With r2SCAN+rVV10 with HSE06 band edges, we obtain for hexagonal TaB2 (0001)/orthorhombic Ca2Ga2O5 (110) (remark: this method failed a lab check: a barrier's change between two metals on one substrate) an n-type barrier height of 1.07 eV and a p-type barrier height of 2.93 eV.

Calculations on 3C-Ag (111)/hexagonal WS2 (0001) with r2SCAN+rVV10 with HSE06 band edges (remark: this method failed a lab check: a barrier's change between two metals on one substrate) yield an n-type barrier height of 0.437 eV and a p-type barrier height of 1.07 eV.